First-principles data

cubic niobium aluminum fluoride (NbAlF₃) (space group Pm3̄m)
functional: DFT (LDA)
DOS near E_F (about ±0.2 eV): 1.141 states/eV per atom

B2 IrAl (space group Pm3̄m), +1.5% uniaxial strain along [001]
functional: WC
V/N: 13.5 Å3/atom

rhombohedral BaNiF₆ (barium hexafluoronickelate(IV)) (space group R3̄m)
functional: DFT-r2SCAN
lattice parameter a: 7.308 Å
c-axis length: 6.960 Å
D_calc: 4.798 g/cc
nearest-neighbor distance averaged over all atoms: 1.909 Å

hexagonal ZrS₂ (zirconium disulfide) (space group P6₃mc)
functional: DFT (LDA)
V/N: 21.3 Å3/atom